Al at the Σ27(115)[1-10] STGB in fcc Cu, one Cu atom replaced by solute per 1.00 nm² of GB, 2.6 Å from the boundary plane; DFT (r2SCAN) (remark: this method missed its lab check); segregation energy relative to a substitutional site in bulk Cu (negative = favorable segregation): -0.01 eV